Computed values

With PBEsol, we obtain for ZnCd2S2Se (space group P1) (remark: without LO-TO splitting) a maximum zone-center phonon frequency (no LO-TO splitting) of 312 cm⁻¹.
With vdW-DF-cx, we obtain for Ti4NbMo3C4 (space group R3m, No. 160) (remark: doubtful: it includes the strain energy of another functional's geometry) a formation energy per atom of -0.46 eV per atom.